Simulation summary

Q: What does PBEsol+SOC give for Tm2O2Te [#164]?
A: The density of states within about 0.2 eV of the Fermi level is 3.186 states/eV per atom, the largest spin moment on one atom is 1.408 μB and the largest orbital moment on one atom, in size is 2.517 μB.